Simulation summary

crystal, case, functional, remark, result
adsorbate-free Ge(001)-(2×1), "reaction GeH4(g) → GeH3* + H* (dissociative adsorption; GeH3 goes to the Ge atom and H to the Ga atom) at the two atoms of one dimer (bare Ge and bare Ga), 2.56 nm² supercell", r2SCAN+rVV10, -, difference in zero-point energy between the transition state and the adsorbed state -0.04 eV; zero-point energy correction to the transition-state energy relative to the separated reactants -0.03 eV; zero-point energy correction to the adsorption energy before reaction 0.01 eV; ZPE(product) − ZPE(separated reactants) 0.01 eV
(0001) face of beta-Si₃N₄ carrying 6.0 NH₂ sites and 6.0 NH sites per nm², "band of the Si-N stretch of NH2 bonded to Si (mixed with the bend of NH bonded to two Si; motion of the slab's own bonds; one mode per cell) at the reacting site after the step N-H* + SiMe2(NMe2)2 → N-SiMe2(NMe2)* + HNMe2, 1.5 nm² surface cell", r2SCAN+rVV10, not checked against measurements; the product may have lower forms, absolute IR intensity A per cell (E-field perpendicular to the surface) 24 km/mol
InGaZnO₄ in a low-density amorphous state at 4.75 g/cm³, "O atom (bonded to 2 In and 1 Ga; 3.35 Å from the defect) at interstitial H (charge +1; as a hydroxyl; nearest metals In at 2.7 Å, In at 2.8 Å, Zn at 2.9 Å, In at 3.2 Å and In at 3.6 Å)", r2SCAN meta-GGA, "such values missed their lab check; a learned potential made the glass; includes a lasting rearrangement of the glass; the sign means little, as η is near 1", C_Q (e²qQ/h) of ¹⁷O 3.76 MHz; quadrupole asymmetry parameter η 0.97
c-BN, "B monovacancy (V_B), most favourable atomic arrangement for each defect charge", HSE06 hybrid DFT, not checked against measurements, "thermodynamic transition level ε(0/-1) relative to the valence band maximum at a hydrostatic volumetric strain of -1.5% 2.284 eV; thermodynamic transition level ε(0/-1) relative to the valence band maximum at a hydrostatic volumetric strain of +1.5% 2.259 eV; defect level (0/-1) above Ev with -2% biaxial strain in the (001) plane, in the energetically preferred orientation 2.095 eV; defect level (0/-1) above Ev with +2% biaxial strain in the (001) plane, in the energetically preferred orientation 1.999 eV; defect level E(0/-1) − Ev in the most stable orientation, uniaxially stressed along [110] to -1% strain 2.201 eV; defect level E(0/-1) − Ev in the most stable orientation, uniaxially stressed along [110] to +1% strain 2.162 eV"